Computed values

1. In$_2$GaAl$_5$N$_8$ (space group P3m1): DFT-PBE hole eff. mass (directional harmonic avg.) 0.782 mₑ
2. Sn3BrI5 (space group P3m1): r2SCAN+rVV10 hole eff. mass (directional harmonic avg.) 1.344 mₑ, G$_{VRH}$ 7.19 GPa, Young's modulus (Voigt–Reuss–Hill average) 18.65 GPa, elastic stiffness coefficient c$_{11}$ 28.99 GPa, elastic stiffness coefficient c$_{12}$ 11.43 GPa
3. LaLuTa$_2$S$_8$ (space group Cm): r2SCAN+rVV10 hole eff. mass (directional harmonic avg.) 2.040 mₑ
4. YScAlN$_3$ (space group P3m1): DFT-PBE hole eff. mass (directional harmonic avg.) 0.422 mₑ, G$_{VRH}$ 109.5 GPa, Young's modulus (Voigt–Reuss–Hill average) 275.6 GPa, elastic stiffness coefficient c$_{11}$ 348.4 GPa, elastic stiffness coefficient c$_{12}$ 126.7 GPa
5. strontium hafnium oxide (space group Imma), -3% equibiaxial strain in (001): DFT-PBE (remark: doubtful) hole eff. mass (directional harmonic avg.) 0.702 mₑ
6. half-Heusler HfPtGe (space group F-43m): PW91 hole eff. mass (directional harmonic avg.) 0.302 mₑ, G$_{VRH}$ 59.84 GPa, Young's modulus (Voigt–Reuss–Hill average) 158.5 GPa, elastic stiffness coefficient c$_{11}$ 206.3 GPa, elastic stiffness coefficient c$_{12}$ 122.7 GPa
7. KBaI2Br (space group P4/mmm): AM05 (remark: doubtful) hole eff. mass (directional harmonic avg.) 1.623 mₑ
8. Cs3TaO8 (space group I-42m), +3% biaxial strain in the (110) plane: DFT-r2SCAN (remark: doubtful) hole eff. mass (directional harmonic avg.) 4.333 mₑ